rVV10 run on TiSn3S2Se6 (Cm) finished: average DOS within approximately ±0.4 eV of the Fermi level = 0.311 states/eV per atom
DFT (PBEsol) run on ScTi2Ir9 (P4/mmm) finished: average DOS within approximately ±0.4 eV of the Fermi level = 0.831 states/eV per atom
DFT (PBEsol) run on FeNiAs (P-62m) (remark: not the ground state) finished: average DOS within approximately ±0.4 eV of the Fermi level = 0.804 states/eV per atom, spin polarization P close to the Fermi level = -51.52 %, highest spin moment of any atom = 1.536 μ_B
TM run on YScHf2P4 (P2/m), As on the P site (AsP) (next to 3 Hf, 1 Sc and 2 Y), sublattice concentration 1/16 finished: average DOS within approximately ±0.4 eV of the Fermi level = 0.334 states/eV per atom
DFT (PBEsol) run on NpAu2Si2 (I4/mmm), neutral antisite Au on the Si sublattice (AuSi), 25-atom supercell finished: average DOS within approximately ±0.4 eV of the Fermi level = 1.490 states/eV per atom, spin polarization P close to the Fermi level = 78.43 %, total spin magnetic moment of the cell = 19.39 μ_B, highest spin moment of any atom = 3.726 μ_B
HSE06 hybrid DFT run on BaCaGa2Si2 (P63/mmc), neutral antisite Ga on the Si sublattice (GaSi), 36-atom supercell finished: average DOS within approximately ±0.4 eV of the Fermi level = 0.321 states/eV per atom
optB88-vdW run on Pt2CuAl (P4/mmm), Ag substituting for Cu, 1 in 8 finished: average DOS within approximately ±0.4 eV of the Fermi level = 0.215 states/eV per atom
r2SCAN meta-GGA run on Ca2Zn4InGa3 (P-4m2), Mg substituting for In, 1 in 4 finished: average DOS within approximately ±0.4 eV of the Fermi level = 0.335 states/eV per atom